DFT results

r²SCAN gives tetragonal CaHg2CdF8 (I-4m2) a field gradient Vzz (F) of -2.59 ×10²¹ V/m² and a field gradient's asymmetry (F) of 0.30.

r²SCAN predicts that cubic Au7Al (Fm-3m) has a field gradient Vzz (Al) of 0.00 ×10²¹ V/m².